Relaxed structures from a DFT study of an adatom of Cl on free-standing monolayer BiOCl

They can include metastable forms and reference structures, such as a clean host or a free molecule. Learned potentials proposed many of the starting structures, and made any amorphous part.

A slab (Bi50Cl51O50, net moment 1 μB), relaxed in HSE06:
151
Lattice="19.2772 0 0 0 19.2772 0 0 0 21" pbc="T T F"
Cl 7.712 0.002 6.84
Cl 3.85 3.85 6.847
Cl 15.426 3.848 6.848
Cl 7.708 3.854 6.84
Cl 11.568 3.853 6.836
Cl 0.002 7.711 6.84
Cl 3.854 7.708 6.84
Cl 7.709 7.709 6.836
Cl 11.567 7.712 6.835
Cl 15.424 7.714 6.836
Cl 3.852 11.567 6.836
Cl 7.713 11.566 6.835
Cl 11.57 11.57 6.834
Cl 15.426 11.577 6.844
Cl 19.275 11.576 6.845
Cl 3.85 15.425 6.848
Cl 7.715 15.423 6.836
Cl 11.577 15.426 6.844
Cl 11.576 19.275 6.845
Cl 3.844 0.001 6.856
Cl 0 3.843 6.856
Cl -0.002 15.431 6.863
Cl 15.426 15.427 6.86
Cl 15.429 19.275 6.863
Cl 19.274 19.273 6.869
Bi 5.78 1.927 8.242
Bi 9.637 1.929 8.237
Bi 13.491 1.935 8.238
Bi 1.927 5.78 8.242
Bi 5.782 5.782 8.237
Bi 9.637 5.784 8.234
Bi 13.494 5.784 8.235
Bi 17.349 5.782 8.238
Bi 1.93 9.637 8.237
Bi 5.785 9.637 8.234
Bi 9.638 9.638 8.232
Bi 13.494 9.639 8.234
Bi 17.35 9.64 8.236
Bi 1.936 13.491 8.238
Bi 5.784 13.496 8.234
Bi 9.639 13.494 8.234
Bi 13.49 13.489 8.235
Bi 17.352 13.503 8.25
Bi 5.781 17.349 8.238
Bi 9.64 17.351 8.236
Bi 13.504 17.352 8.25
Bi 1.928 1.927 8.262
Bi 17.355 1.917 8.268
Bi 1.915 17.356 8.268
Bi 17.357 17.356 8.283
O 1.925 0.002 9.53
O 5.787 0 9.498
O 9.639 0 9.494
O 13.496 0.005 9.506
O 17.349 -0.001 9.541
O 0.002 1.924 9.531
O 3.858 1.928 9.506
O 7.712 1.929 9.496
O 11.565 1.929 9.495
O 15.415 1.929 9.508
O 1.929 3.858 9.506
O 5.783 3.856 9.498
O 9.638 3.857 9.492
O 13.489 3.859 9.492
O 17.35 3.862 9.503
O 0 5.786 9.498
O 3.856 5.783 9.498
O 7.711 5.784 9.492
O 11.566 5.786 9.49
O 15.422 5.789 9.491
O 1.929 7.712 9.495
O 5.783 7.711 9.492
O 9.638 7.711 9.49
O 13.493 7.713 9.491
O 17.35 7.713 9.494
O 0.001 9.638 9.495
O 3.857 9.639 9.492
O 7.712 9.638 9.489
O 11.566 9.639 9.489
O 15.423 9.639 9.492
O 1.929 11.565 9.495
O 5.786 11.565 9.491
O 9.639 11.565 9.489
O 13.493 11.565 9.493
O 17.351 11.567 9.498
O 0.005 13.496 9.506
O 3.859 13.489 9.491
O 7.713 13.493 9.491
O 11.565 13.493 9.493
O 15.418 13.494 9.503
O 1.93 15.414 9.508
O 5.79 15.421 9.49
O 9.639 15.422 9.492
O 13.495 15.417 9.503
O 17.349 15.422 9.529
O 0 17.348 9.541
O 3.863 17.35 9.503
O 7.713 17.35 9.494
O 11.567 17.35 9.499
O 15.421 17.35 9.529
Bi 11.566 3.859 10.75
Bi 7.712 7.711 10.749
Bi 11.565 7.711 10.749
Bi 15.421 7.711 10.749
Bi 3.86 11.566 10.749
Bi 7.712 11.566 10.749
Bi 11.564 11.565 10.748
Bi 7.711 15.421 10.748
Bi 0.019 0.02 10.814
Bi 7.713 0 10.752
Bi 11.56 0 10.757
Bi 15.398 0.021 10.766
Bi 3.858 3.859 10.758
Bi 7.712 3.857 10.753
Bi 15.423 3.862 10.762
Bi 19.271 3.866 10.769
Bi 0.001 7.712 10.752
Bi 3.857 7.712 10.753
Bi 0.001 11.558 10.757
Bi 15.423 11.558 10.756
Bi 0.021 15.397 10.766
Bi 3.861 15.425 10.762
Bi 11.558 15.424 10.756
Bi 15.397 15.397 10.759
Bi 3.867 19.271 10.769
Cl 9.639 1.929 12.15
Cl 17.322 1.99 12.131
Cl 9.639 5.787 12.147
Cl 13.49 5.791 12.149
Cl 1.928 9.639 12.15
Cl 5.786 9.638 12.147
Cl 9.639 9.639 12.146
Cl 13.493 9.639 12.148
Cl 5.792 13.488 12.149
Cl 9.639 13.493 12.148
Cl 1.992 17.321 12.131
Cl 1.926 1.927 12.161
Cl 5.792 1.93 12.155
Cl 13.488 1.937 12.156
Cl 1.931 5.792 12.155
Cl 5.786 5.787 12.15
Cl 17.345 5.791 12.153
Cl 17.349 9.64 12.15
Cl 1.936 13.489 12.156
Cl 13.493 13.493 12.155
Cl 17.347 13.473 12.158
Cl 5.791 17.346 12.153
Cl 9.64 17.349 12.15
Cl 13.471 17.347 12.158
Cl 17.317 17.318 12.241
Cl 18.608 18.608 14.166

A slab (Bi50Cl51O50, charge -1), relaxed in HSE06:
151
Lattice="19.2772 0 0 0 19.2772 0 0 0 21" pbc="T T F"
Cl 11.573 0.002 6.704
Cl 15.347 0.002 6.696
Cl 0 3.93 6.697
Cl 3.889 3.888 6.718
Cl 7.711 3.856 6.692
Cl 11.568 3.857 6.692
Cl 15.393 3.885 6.719
Cl -0.002 7.704 6.704
Cl 3.857 7.71 6.692
Cl 7.716 7.716 6.676
Cl 11.565 7.712 6.676
Cl 15.421 7.709 6.692
Cl 0.003 11.572 6.705
Cl 3.857 11.568 6.692
Cl 7.713 11.565 6.675
Cl 11.561 11.561 6.676
Cl 15.42 11.566 6.692
Cl 0.003 15.348 6.699
Cl 3.884 15.393 6.719
Cl 7.709 15.42 6.692
Cl 11.567 15.42 6.692
Cl 15.388 15.388 6.718
Cl 3.929 19.275 6.699
Cl 7.705 19.275 6.705
Cl 0 -0.001 6.763
Bi 5.754 1.931 8.104
Bi 9.638 1.928 8.105
Bi 13.52 1.931 8.101
Bi 1.93 5.754 8.104
Bi 5.789 5.789 8.094
Bi 9.636 5.787 8.1
Bi 13.483 5.794 8.092
Bi 17.345 5.758 8.101
Bi 1.928 9.638 8.105
Bi 5.787 9.636 8.1
Bi 9.638 9.639 8.093
Bi 13.491 9.641 8.1
Bi 17.349 9.639 8.105
Bi 1.932 13.52 8.101
Bi 5.794 13.483 8.092
Bi 9.641 13.49 8.1
Bi 13.488 13.488 8.093
Bi 17.346 13.522 8.104
Bi 5.757 17.346 8.102
Bi 9.639 17.349 8.105
Bi 13.522 17.346 8.103
Bi 1.864 1.865 8.235
Bi 17.407 1.87 8.23
Bi 1.868 17.41 8.233
Bi 17.413 17.413 8.234
O 9.639 7.716 9.348
O 7.716 9.639 9.348
O 11.561 9.638 9.348
O 9.638 11.561 9.348
O 2.046 -0.001 9.401
O 5.779 0 9.36
O 9.639 0 9.36
O 13.499 -0.001 9.358
O 17.227 0.002 9.397
O 7.711 1.93 9.363
O 11.566 1.93 9.361
O 3.885 1.959 9.419
O 15.391 1.96 9.418
O 19.275 2.049 9.398
O 1.959 3.885 9.419
O 5.794 3.88 9.369
O 9.639 3.855 9.351
O 13.482 3.88 9.367
O 17.317 3.886 9.418
O 0 5.779 9.358
O 3.88 5.794 9.369
O 7.722 5.792 9.356
O 11.556 5.792 9.355
O 15.397 5.795 9.367
O 1.931 7.711 9.362
O 5.792 7.721 9.355
O 13.485 7.721 9.355
O 17.347 7.711 9.361
O 0 9.638 9.36
O 3.855 9.638 9.351
O 15.422 9.639 9.351
O 1.93 11.565 9.362
O 5.792 11.556 9.355
O 13.485 11.555 9.356
O 17.347 11.566 9.362
O 0 13.499 9.359
O 3.88 13.481 9.367
O 7.722 13.485 9.355
O 11.556 13.485 9.355
O 15.398 13.483 9.369
O 1.959 15.39 9.418
O 5.796 15.397 9.367
O 9.639 15.422 9.351
O 13.483 15.397 9.369
O 17.318 15.392 9.419
O 0 17.231 9.401
O 3.887 17.318 9.418
O 7.712 17.347 9.362
O 11.567 17.346 9.362
O 15.391 17.318 9.419
Bi 7.712 -0.001 10.615
Bi 11.566 0 10.615
Bi 15.396 0.003 10.61
Bi 3.895 3.895 10.623
Bi 7.716 3.85 10.619
Bi 11.559 3.852 10.616
Bi 15.376 3.901 10.621
Bi 19.273 3.881 10.61
Bi 0 7.711 10.615
Bi 3.85 7.716 10.619
Bi 7.711 7.711 10.61
Bi 11.563 7.714 10.61
Bi 15.425 7.718 10.616
Bi 0.001 11.565 10.615
Bi 3.853 11.558 10.616
Bi 7.714 11.563 10.61
Bi 11.566 11.566 10.61
Bi 15.427 11.561 10.618
Bi 0.004 15.396 10.611
Bi 3.901 15.376 10.622
Bi 7.719 15.425 10.616
Bi 11.561 15.427 10.618
Bi 15.382 15.382 10.622
Bi 3.881 19.274 10.611
Bi 0 0.001 11.871
Cl 9.639 1.927 12.026
Cl 1.965 5.848 12.05
Cl 5.812 5.811 12.037
Cl 9.641 5.792 12.028
Cl 13.472 5.806 12.037
Cl 1.927 9.638 12.026
Cl 5.792 9.641 12.029
Cl 9.639 9.638 12.026
Cl 13.486 9.636 12.028
Cl 17.35 9.638 12.026
Cl 5.806 13.471 12.038
Cl 9.637 13.485 12.028
Cl 13.466 13.465 12.037
Cl 9.639 17.35 12.026
Cl 13.429 17.313 12.049
Cl 5.849 1.963 12.051
Cl 13.434 1.957 12.05
Cl 17.32 5.844 12.05
Cl 1.958 13.433 12.05
Cl 17.313 13.428 12.05
Cl 1.943 17.335 12.147
Cl 5.843 17.319 12.05
Cl 1.941 1.942 12.157
Cl 17.342 1.937 12.152
Cl 17.335 17.338 12.156
Cl 0.006 19.272 14.325

A slab (Bi50Cl51O50, charge -1), relaxed in HSE06:
151
Lattice="19.2772 0 0 0 19.2772 0 0 0 21" pbc="T T F"
Cl 3.878 3.878 6.737
Cl 7.704 3.853 6.71
Cl 11.564 3.855 6.71
Cl 15.388 3.881 6.738
Cl 19.271 3.924 6.721
Cl 3.853 7.704 6.71
Cl 7.708 7.708 6.693
Cl 11.558 7.708 6.694
Cl 15.415 7.706 6.71
Cl 19.273 7.702 6.722
Cl 3.855 11.563 6.71
Cl 7.708 11.557 6.694
Cl 11.556 11.556 6.694
Cl 15.412 11.561 6.71
Cl 19.273 11.567 6.723
Cl 19.27 15.34 6.722
Cl 3.881 15.387 6.738
Cl 7.706 15.415 6.71
Cl 11.561 15.412 6.71
Cl 15.385 15.385 6.739
Cl 3.924 19.27 6.721
Cl 7.702 19.274 6.722
Cl 11.568 19.273 6.723
Cl 15.34 19.27 6.722
Cl 19.27 19.27 6.784
Bi 5.752 1.928 8.121
Bi 9.634 1.922 8.121
Bi 13.517 1.927 8.121
Bi 1.928 5.752 8.121
Bi 5.789 5.788 8.11
Bi 9.635 5.782 8.118
Bi 13.48 5.787 8.111
Bi 17.341 5.751 8.121
Bi 1.922 9.634 8.121
Bi 5.782 9.635 8.118
Bi 9.634 9.635 8.112
Bi 13.486 9.635 8.118
Bi 17.344 9.634 8.122
Bi 1.927 13.517 8.122
Bi 5.787 13.48 8.111
Bi 9.635 13.486 8.118
Bi 13.482 13.482 8.111
Bi 17.343 13.518 8.122
Bi 5.751 17.341 8.121
Bi 9.634 17.344 8.122
Bi 13.518 17.342 8.122
Bi 1.864 1.864 8.256
Bi 17.408 1.864 8.256
Bi 1.864 17.407 8.256
Bi 17.408 17.407 8.256
O 7.707 1.925 9.379
O 11.562 1.926 9.379
O 3.881 1.954 9.437
O 15.386 1.954 9.438
O 19.273 2.04 9.424
O 1.954 3.881 9.437
O 5.789 3.874 9.385
O 9.634 3.85 9.369
O 13.479 3.876 9.386
O 17.314 3.881 9.437
O 3.874 5.789 9.385
O 7.716 5.787 9.373
O 11.551 5.787 9.373
O 15.394 5.79 9.386
O 19.273 5.774 9.378
O 1.925 7.707 9.379
O 5.787 7.716 9.373
O 9.633 7.711 9.367
O 13.48 7.716 9.374
O 17.343 7.707 9.38
O 3.851 9.634 9.369
O 7.711 9.633 9.367
O 11.555 9.633 9.367
O 15.417 9.634 9.369
O 19.273 9.635 9.377
O 1.926 11.562 9.38
O 5.788 11.551 9.373
O 9.633 11.555 9.367
O 13.48 11.55 9.374
O 17.343 11.561 9.38
O 3.876 13.479 9.386
O 7.717 13.48 9.374
O 11.551 13.48 9.374
O 15.392 13.478 9.387
O 19.273 13.493 9.378
O 1.954 15.385 9.438
O 5.79 15.394 9.386
O 9.634 15.417 9.369
O 13.478 15.392 9.387
O 17.314 15.385 9.438
O 19.273 17.227 9.424
O 3.881 17.314 9.437
O 7.708 17.343 9.38
O 11.561 17.343 9.38
O 15.386 17.314 9.438
O 2.04 19.273 9.423
O 5.774 19.272 9.378
O 9.635 19.273 9.377
O 13.494 19.272 9.378
O 17.228 19.273 9.424
Bi 7.714 3.846 10.634
Bi 11.554 3.846 10.635
Bi 3.894 3.894 10.642
Bi 15.374 3.893 10.641
Bi 19.274 3.878 10.632
Bi 3.847 7.714 10.634
Bi 7.708 7.708 10.628
Bi 11.56 7.708 10.628
Bi 15.421 7.713 10.635
Bi 19.272 7.707 10.632
Bi 3.846 11.554 10.635
Bi 7.708 11.56 10.628
Bi 11.561 11.56 10.628
Bi 15.422 11.555 10.635
Bi 19.272 11.56 10.633
Bi 3.894 15.374 10.641
Bi 7.713 15.421 10.635
Bi 11.555 15.422 10.635
Bi 15.375 15.375 10.641
Bi 19.274 15.39 10.632
Bi 3.878 19.274 10.632
Bi 7.707 19.271 10.632
Bi 11.56 19.272 10.633
Bi 15.391 19.274 10.632
Bi 19.272 19.272 11.85
Cl 9.635 1.925 12.044
Cl 9.633 5.786 12.046
Cl 1.925 9.634 12.044
Cl 5.786 9.633 12.046
Cl 9.632 9.632 12.043
Cl 13.48 9.632 12.046
Cl 17.346 9.634 12.044
Cl 9.632 13.48 12.046
Cl 9.634 17.346 12.044
Cl 5.841 1.955 12.069
Cl 13.427 1.957 12.069
Cl 1.955 5.841 12.069
Cl 5.801 5.801 12.055
Cl 13.466 5.803 12.055
Cl 17.314 5.843 12.069
Cl 1.957 13.426 12.069
Cl 17.312 13.424 12.07
Cl 5.804 13.466 12.055
Cl 13.464 13.464 12.056
Cl 5.843 17.314 12.069
Cl 13.424 17.312 12.069
Cl 1.934 1.934 12.164
Cl 17.335 1.935 12.164
Cl 1.935 17.335 12.163
Cl 17.336 17.335 12.163
Cl 19.273 19.273 14.307

A slab (Bi50Cl51O50, charge -1), relaxed in HSE06:
151
Lattice="19.2772 0 0 0 19.2772 0 0 0 21" pbc="T T F"
Cl 0.076 0 6.716
Cl 3.851 0 6.72
Cl 7.715 0 6.72
Cl 11.489 0 6.716
Cl 0.032 3.887 6.736
Cl 3.855 3.859 6.709
Cl 7.711 3.859 6.708
Cl 11.534 3.887 6.736
Cl 15.422 3.932 6.716
Cl 0.004 7.71 6.709
Cl 3.859 7.714 6.693
Cl 7.707 7.714 6.693
Cl 11.563 7.71 6.708
Cl 15.422 7.706 6.72
Cl 0.004 11.567 6.709
Cl 3.859 11.563 6.693
Cl 7.707 11.563 6.693
Cl 11.563 11.566 6.708
Cl 15.422 11.571 6.72
Cl 15.422 15.345 6.716
Cl 0.032 15.39 6.736
Cl 3.855 15.418 6.709
Cl 7.711 15.418 6.708
Cl 11.534 15.39 6.736
Cl 15.422 0 6.776
Bi 1.901 1.932 8.119
Bi 5.783 1.927 8.121
Bi 9.666 1.932 8.119
Bi 1.937 5.792 8.11
Bi 5.783 5.786 8.118
Bi 9.63 5.792 8.11
Bi 13.49 5.756 8.119
Bi 17.354 5.756 8.119
Bi 1.931 9.638 8.118
Bi 5.783 9.639 8.113
Bi 9.635 9.639 8.118
Bi 13.494 9.639 8.12
Bi 17.349 9.638 8.121
Bi 1.937 13.485 8.11
Bi 5.783 13.491 8.118
Bi 9.63 13.485 8.11
Bi 13.49 13.521 8.119
Bi 17.354 13.521 8.119
Bi 1.901 17.345 8.119
Bi 5.784 17.35 8.121
Bi 9.666 17.345 8.119
Bi 13.556 1.866 8.251
Bi 17.289 1.866 8.251
Bi 13.556 17.411 8.251
Bi 17.288 17.411 8.251
O 1.923 0 9.376
O 5.783 0 9.376
O 9.643 0 9.376
O 13.377 0 9.417
O 17.467 0 9.418
O 3.856 1.93 9.378
O 7.711 1.93 9.378
O 0.031 1.958 9.434
O 11.536 1.958 9.434
O 15.422 2.045 9.417
O 1.939 3.879 9.384
O 5.783 3.855 9.368
O 9.627 3.879 9.384
O 13.463 3.886 9.434
O 17.38 3.886 9.434
O 0.024 5.794 9.384
O 3.866 5.792 9.373
O 7.7 5.792 9.373
O 11.543 5.794 9.384
O 15.422 5.779 9.376
O 1.937 7.721 9.373
O 5.783 7.716 9.367
O 9.63 7.721 9.373
O 13.492 7.711 9.378
O 17.352 7.711 9.378
O -0.001 9.639 9.368
O 3.861 9.639 9.367
O 7.705 9.639 9.367
O 11.567 9.639 9.368
O 15.422 9.639 9.376
O 1.937 11.556 9.373
O 5.783 11.561 9.367
O 9.63 11.556 9.373
O 13.492 11.566 9.378
O 17.352 11.566 9.378
O 0.024 13.483 9.384
O 3.866 13.485 9.373
O 7.7 13.485 9.373
O 11.543 13.483 9.384
O 15.422 13.498 9.376
O 1.939 15.398 9.384
O 5.783 15.422 9.368
O 9.627 15.398 9.384
O 13.464 15.391 9.434
O 17.38 15.391 9.434
O 15.422 17.232 9.417
O 0.031 17.319 9.434
O 3.856 17.347 9.378
O 7.711 17.347 9.378
O 11.536 17.319 9.434
Bi 0.027 0 10.628
Bi 3.856 0 10.631
Bi 7.711 0 10.631
Bi 11.541 0 10.628
Bi 0.042 3.897 10.639
Bi 3.862 3.851 10.633
Bi 7.705 3.851 10.633
Bi 11.525 3.897 10.639
Bi 15.422 3.881 10.628
Bi 3.857 7.712 10.628
Bi 7.71 7.712 10.628
Bi 11.571 7.717 10.633
Bi 15.422 7.711 10.631
Bi 19.272 7.717 10.633
Bi 3.857 11.565 10.628
Bi 7.71 11.565 10.628
Bi 11.571 11.56 10.633
Bi 15.422 11.566 10.631
Bi 19.272 11.56 10.633
Bi 0.042 15.38 10.639
Bi 3.862 15.427 10.633
Bi 7.705 15.427 10.633
Bi 11.525 15.38 10.639
Bi 15.422 15.395 10.628
Bi 15.424 -0.001 11.852
Cl 5.783 1.928 12.042
Cl 5.783 5.79 12.045
Cl 1.935 9.639 12.045
Cl 5.783 9.639 12.043
Cl 9.631 9.639 12.045
Cl 13.494 9.639 12.042
Cl 17.349 9.639 12.042
Cl 5.783 13.487 12.045
Cl 5.783 17.35 12.042
Cl 1.989 1.959 12.067
Cl 9.577 1.959 12.066
Cl 1.951 5.806 12.054
Cl 9.615 5.806 12.054
Cl 13.463 5.845 12.067
Cl 17.38 5.845 12.067
Cl 13.463 13.432 12.067
Cl 17.38 13.433 12.067
Cl 1.951 13.471 12.054
Cl 9.616 13.471 12.054
Cl 1.989 17.318 12.067
Cl 9.577 17.318 12.066
Cl 13.483 1.938 12.161
Cl 17.361 1.94 12.164
Cl 13.483 17.339 12.162
Cl 17.361 17.337 12.164
Cl 15.422 0 14.307

A slab (Bi50Cl51O50, net moment 1 μB), relaxed in HSE06:
151
Lattice="19.2772 0 0 0 19.2772 0 0 0 21" pbc="T T F"
Cl 3.856 -0.001 6.838
Cl 3.855 3.848 6.838
Cl 7.716 3.849 6.83
Cl 11.581 3.848 6.841
Cl 0.006 7.697 6.838
Cl 3.86 7.702 6.829
Cl 7.718 7.706 6.829
Cl 11.577 7.706 6.83
Cl 15.433 7.699 6.838
Cl 0.007 11.559 6.83
Cl 3.864 11.56 6.829
Cl 7.72 11.564 6.83
Cl 11.576 11.564 6.833
Cl 15.429 11.561 6.833
Cl 0.006 15.425 6.841
Cl 3.863 15.421 6.83
Cl 7.721 15.42 6.833
Cl 11.58 15.423 6.84
Cl 15.43 15.429 6.848
Cl 7.719 19.271 6.834
Cl 11.587 19.272 6.848
Cl 0 -0.001 6.855
Cl 15.432 -0.002 6.86
Cl 0.003 3.846 6.852
Cl 15.432 3.844 6.854
Bi 1.928 1.92 8.243
Bi 5.79 1.923 8.229
Bi 9.648 1.924 8.231
Bi 1.941 5.784 8.229
Bi 5.792 5.78 8.228
Bi 9.647 5.778 8.229
Bi 13.495 5.782 8.231
Bi 17.355 5.769 8.243
Bi 1.937 9.635 8.228
Bi 5.792 9.635 8.226
Bi 9.646 9.635 8.228
Bi 13.501 9.635 8.23
Bi 17.357 9.633 8.229
Bi 1.935 13.489 8.229
Bi 5.793 13.488 8.228
Bi 9.648 13.49 8.232
Bi 13.503 13.492 8.235
Bi 17.358 13.49 8.231
Bi 1.94 17.336 8.231
Bi 5.793 17.343 8.23
Bi 9.649 17.345 8.235
Bi 13.513 1.918 8.259
Bi 17.353 1.918 8.273
Bi 13.502 17.345 8.252
Bi 17.352 17.356 8.259
O 0.008 1.923 9.519
O 3.864 1.922 9.492
O 7.717 1.923 9.487
O 11.569 1.923 9.495
O 15.43 1.924 9.531
O 1.936 3.855 9.496
O 5.791 3.851 9.486
O 9.641 3.851 9.484
O 13.501 3.858 9.5
O 17.357 3.851 9.519
O 0.013 5.778 9.496
O 3.865 5.78 9.487
O 7.717 5.78 9.485
O 11.571 5.784 9.485
O 15.425 5.778 9.498
O 1.937 7.708 9.486
O 5.791 7.707 9.484
O 9.644 7.708 9.485
O 13.501 7.708 9.489
O 17.357 7.706 9.492
O 0.008 9.634 9.486
O 3.865 9.634 9.484
O 7.719 9.635 9.484
O 11.573 9.635 9.486
O 15.43 9.634 9.488
O 1.937 11.56 9.485
O 5.792 11.562 9.484
O 9.646 11.562 9.486
O 13.502 11.561 9.489
O 17.357 11.56 9.487
O 0.009 13.484 9.484
O 3.865 13.487 9.485
O 7.719 13.49 9.486
O 11.574 13.49 9.491
O 15.43 13.487 9.491
O 1.941 15.414 9.485
O 5.791 15.416 9.486
O 9.647 15.417 9.491
O 13.502 15.415 9.498
O 17.358 15.411 9.495
O 0.015 17.344 9.5
O 3.865 17.345 9.489
O 7.718 17.344 9.489
O 11.572 17.345 9.499
O 15.428 17.348 9.521
O 1.934 19.269 9.499
O 5.792 19.273 9.488
O 9.644 19.273 9.491
O 13.506 19.271 9.521
O 17.358 19.273 9.531
Bi 3.872 3.849 10.749
Bi 7.72 3.852 10.742
Bi 0.006 7.715 10.749
Bi 3.865 7.708 10.742
Bi 7.719 7.707 10.743
Bi 11.572 7.706 10.743
Bi 0.009 11.563 10.742
Bi 3.864 11.562 10.743
Bi 7.719 11.561 10.744
Bi 11.573 11.561 10.746
Bi 15.43 11.56 10.745
Bi 3.863 15.414 10.743
Bi 7.718 15.416 10.746
Bi 7.718 19.273 10.745
Bi 11.564 0.001 10.76
Bi 11.57 3.848 10.755
Bi 0.034 3.876 10.752
Bi 15.41 3.873 10.758
Bi 15.43 7.713 10.75
Bi 0.004 15.413 10.755
Bi 11.573 15.415 10.752
Bi 15.435 15.408 10.761
Bi 0.031 19.253 10.758
Bi 3.871 19.273 10.75
Bi 15.412 19.255 10.8
Cl 5.79 1.924 12.144
Cl 9.64 1.928 12.146
Cl 13.443 1.952 12.125
Cl 1.937 5.779 12.148
Cl 5.791 5.78 12.141
Cl 9.639 5.784 12.142
Cl 13.494 5.785 12.148
Cl 1.937 9.633 12.141
Cl 5.791 9.634 12.14
Cl 9.643 9.635 12.141
Cl 13.502 9.634 12.143
Cl 17.359 9.632 12.144
Cl 1.942 13.482 12.142
Cl 5.792 13.487 12.141
Cl 9.644 13.487 12.143
Cl 13.5 13.483 12.148
Cl 17.363 13.483 12.146
Cl 1.941 17.338 12.148
Cl 5.791 17.345 12.143
Cl 9.64 17.343 12.148
Cl 17.387 17.283 12.125
Cl 1.956 1.926 12.15
Cl 17.387 1.953 12.229
Cl 17.36 5.799 12.15
Cl 13.502 17.343 12.153
Cl 16.115 0.68 14.171

A slab (Bi50Cl51O50, charge -2, net moment 1 μB), relaxed in HSE06:
151
Lattice="19.2772 0 0 0 19.2772 0 0 0 21" pbc="T T F"
Cl 0.076 0 6.709
Cl 3.851 0 6.711
Cl 7.715 0 6.71
Cl 11.49 0.001 6.709
Cl 0.031 3.885 6.727
Cl 3.855 3.859 6.699
Cl 7.711 3.86 6.699
Cl 11.536 3.886 6.727
Cl 15.423 3.932 6.709
Cl 0.005 7.71 6.699
Cl 3.859 7.714 6.684
Cl 7.707 7.714 6.684
Cl 11.562 7.71 6.699
Cl 15.422 7.707 6.711
Cl 0.004 11.567 6.699
Cl 3.859 11.563 6.684
Cl 7.707 11.562 6.684
Cl 11.562 11.566 6.699
Cl 15.422 11.571 6.711
Cl 15.422 15.345 6.709
Cl 0.03 15.391 6.727
Cl 3.855 15.417 6.699
Cl 7.711 15.418 6.699
Cl 11.536 15.391 6.726
Cl 15.422 0 6.775
Bi 1.902 1.933 8.124
Bi 5.783 1.927 8.126
Bi 9.665 1.932 8.124
Bi 1.937 5.793 8.116
Bi 5.783 5.786 8.123
Bi 9.629 5.792 8.116
Bi 13.489 5.757 8.124
Bi 17.354 5.757 8.124
Bi 1.931 9.639 8.123
Bi 5.783 9.638 8.119
Bi 9.636 9.639 8.123
Bi 13.494 9.639 8.127
Bi 17.349 9.639 8.127
Bi 1.938 13.484 8.115
Bi 5.783 13.491 8.123
Bi 9.629 13.484 8.115
Bi 13.489 13.52 8.124
Bi 17.354 13.52 8.124
Bi 1.902 17.345 8.124
Bi 5.784 17.35 8.126
Bi 9.665 17.344 8.124
Bi 13.555 1.867 8.257
Bi 17.288 1.867 8.258
Bi 13.555 17.41 8.257
Bi 17.289 17.411 8.258
O 1.925 0 9.379
O 5.784 0 9.379
O 9.642 0 9.378
O 13.379 0 9.424
O 17.464 0 9.426
O 3.856 1.93 9.382
O 7.711 1.93 9.382
O 0.031 1.958 9.439
O 11.536 1.958 9.438
O 15.422 2.043 9.426
O 1.938 3.879 9.388
O 5.783 3.856 9.372
O 9.628 3.879 9.388
O 13.464 3.887 9.438
O 17.38 3.886 9.438
O 0.024 5.794 9.388
O 3.865 5.791 9.377
O 7.701 5.791 9.377
O 11.543 5.794 9.388
O 15.422 5.78 9.379
O 1.936 7.721 9.377
O 5.783 7.716 9.371
O 9.63 7.721 9.377
O 13.491 7.712 9.382
O 17.352 7.712 9.382
O 0.001 9.639 9.372
O 3.861 9.639 9.371
O 7.706 9.638 9.372
O 11.566 9.639 9.372
O 15.422 9.639 9.379
O 1.936 11.557 9.377
O 5.783 11.561 9.371
O 9.63 11.556 9.377
O 13.491 11.566 9.382
O 17.352 11.566 9.382
O 0.024 13.484 9.388
O 3.866 13.486 9.377
O 7.701 13.486 9.377
O 11.542 13.483 9.388
O 15.422 13.498 9.378
O 1.939 15.398 9.388
O 5.784 15.421 9.372
O 9.628 15.398 9.387
O 13.464 15.391 9.438
O 17.379 15.391 9.438
O 15.421 17.235 9.426
O 0.031 17.319 9.438
O 3.856 17.347 9.382
O 7.711 17.347 9.382
O 11.535 17.319 9.438
Bi 0.029 0 10.629
Bi 3.857 0 10.632
Bi 7.71 0 10.632
Bi 11.538 0 10.629
Bi 0.042 3.898 10.639
Bi 3.863 3.851 10.635
Bi 7.704 3.851 10.635
Bi 11.524 3.898 10.64
Bi 15.421 3.885 10.629
Bi 3.857 7.712 10.63
Bi 7.709 7.712 10.63
Bi 11.57 7.718 10.635
Bi 15.422 7.712 10.632
Bi 19.273 7.718 10.635
Bi 3.857 11.565 10.629
Bi 7.71 11.565 10.63
Bi 11.571 11.56 10.635
Bi 15.422 11.566 10.632
Bi 19.273 11.56 10.635
Bi 0.043 15.379 10.639
Bi 3.863 15.426 10.635
Bi 7.704 15.426 10.635
Bi 11.524 15.379 10.639
Bi 15.422 15.394 10.629
Bi 15.424 0 11.835
Cl 5.783 1.928 12.059
Cl 1.988 1.957 12.085
Cl 9.579 1.958 12.085
Cl 1.95 5.805 12.071
Cl 5.783 5.791 12.064
Cl 9.617 5.805 12.072
Cl 13.465 5.845 12.086
Cl 17.38 5.844 12.086
Cl 1.936 9.639 12.063
Cl 5.783 9.638 12.061
Cl 9.631 9.638 12.064
Cl 13.494 9.639 12.06
Cl 17.35 9.639 12.059
Cl 13.464 13.434 12.085
Cl 17.38 13.435 12.086
Cl 1.95 13.472 12.071
Cl 5.783 13.486 12.064
Cl 9.616 13.472 12.072
Cl 1.989 17.32 12.086
Cl 5.783 17.35 12.06
Cl 9.578 17.32 12.086
Cl 13.489 1.938 12.182
Cl 17.355 1.937 12.184
Cl 13.484 17.342 12.178
Cl 17.361 17.344 12.181
Cl 15.418 19.262 14.316
